First-principles data

r²SCAN+SOC run on Y-Au-Al compound Y5Au4Al (P4/mmm) finished: volume = 23 Å³/atom
BEEF-vdW run on ordered AlAs0.75Sb0.25 (I212121), neutral Al-site vacancy (V_Al) (next to 2 As and 2 Sb), 32-atom simulation cell, with respect to the elemental phases (remark: doubtful: it includes the strain energy of another functional's geometry) finished: formation energy = 2.5 eV
DFT (r2SCAN) run on K2MgGeS4 (I-42m), (100) surface, 7.6 Å film finished: surface energy = 0.3 J/m2
PET-MAD-S 1.6+D3(BJ) (machine-learned potential) run on RbNaZnS2 (rubidium sodium zinc sulfide) (C2/c), (100) facet, slab thickness = 10.1 Å finished: surface energy = 0.7 J/m2
vdW-DF-C09 run on GeRhTe3, neutral Rh-site vacancy (V_Rh) in a sheet, periodic cell with 30 atoms (remark: doubtful: a missing or small moment may come from starting with too little spin, or none) finished: calculated widest gap near the Fermi level = 0.365 eV, calculated gap between filled and empty levels = 0.000 eV
DFT (r2SCAN) run on In3GaN4 (R-3m), neutral Ga-on-In antisite (site 2 of 2), 32-atom cell finished: mean outward shift of the defect site's first shell of neighbours = -0.084 Å, largest shift of a host atom = 0.085 Å
DFT (r2SCAN) run on Cu3Au-type VIr3, Li on the vanadium site (Li_V), 1 out of 8 finished: lattice constant a = 3.806 Å, mean distance from the doped site to its 12 nearest neighbours = 2.718 Å, change in volume per atom = -0.253 %
hybrid DFT (HSE06) run on Mg2CdS2Se(010) (Cmc21), slab thickness = 3.6 Å finished: electron affinity = 2.8 eV
MS0 run on LaAg3Sb2 (P-3m1), neutral La interstitial, 36-atom cell, from the pure elements (remark: doubtful: it includes the strain energy of another functional's geometry) finished: formation energy = 2.5 eV
TASK run on MnBiS2Cl(010) (Pnma), slab thickness = 7.7 Å (remark: not the ground state) finished: largest spin moment on one atom = 4.594 μB
DFT (r2SCAN) run on ordered Cs0.2Rb0.8Br(010) (Immm), slab thickness = 10.4 Å finished: ionization potential = 6.0 eV
MS-PBEl run on BeHgS2 (R3m), (11-20) surface, 3.7 Å film finished: ionization potential = 6.3 eV
DFT (r2SCAN) run on Au3Sb2 (gold antimonide) (P21/c), neutral Sb-on-Au antisite (Sb_Au) (4-fold site), periodic cell with 30 atoms finished: density of states within about 0.4 eV of the Fermi level = 0.346 states/eV per atom
DFT-PBEsol run on Ni-Cu compound NiCu (P63/mmc), neutral Cu-on-Ni antisite (Cu_Ni), 36-atom simulation cell, Cu-rich chemical potentials finished: formation energy = 0.0 eV
hybrid DFT (HSE06) run on LaScPd2Ga2, (10-10) film, about 12 Å thick, with Zn for the outermost Ga finished: density of states within about 0.2 eV of the Fermi level = 0.479 states/eV per atom
hybrid DFT (HSE06) run on Ba-Mg-Zn-Ga compound BaMgZn2Ga2 (P-3m1), (11-20) facet, slab thickness = 6.6 Å finished: work function = 3.4 eV
DFT (r2SCAN) run on MgSc2HfO6 (R3), Nb substituting for Hf, 1 in 4 (remark: doubtful: two programs disagree under PBEsol) finished: largest spin moment on one atom = 0.621 μB
LAK run on rutile iridium(IV) oxide finished: density of states within about 0.4 eV of the Fermi level = 0.497 states/eV per atom
DFT-PBEsol run on Ni3AsS, (010)-oriented film, approximately 13 Å thick, indexed in the ordered unit cell, with Se on the outermost S sites finished: density of states within about 0.2 eV of the Fermi level = 0.736 states/eV per atom
WC run on Co2N (dicobalt nitride) (Pnnm), (100) facet, slab thickness = 6.3 Å (remark: doubtful: it includes the strain energy of another functional's geometry) finished: surface energy = 3.1 J/m2
hybrid DFT (HSE06) run on Ba-Zn-In compound BaZnIn4 (P21/m), Sr on the Ba site (Sr_Ba), 1 out of 4 finished: density of states within about 0.4 eV of the Fermi level = 0.359 states/eV per atom
DFT-PBEsol run on Pt5NiGeSi2(100) (I-4m2), slab thickness = 3.9 Å finished: work function = 5.0 eV
DFT (r2SCAN) run on Cd2Zn5S7 (cadmium zinc sulfide) (R3m), neutral Zn-site vacancy (V_Zn) (site 1 of 5), periodic cell with 42 atoms finished: mean outward shift of the defect site's first shell of neighbours = -0.023 Å, largest shift of a host atom = 0.232 Å
TM run on ordered La2Br2.5Cl0.5(010) (C2/m), slab thickness = 8.0 Å finished: density of states within about 0.2 eV of the Fermi level = 0.895 states/eV per atom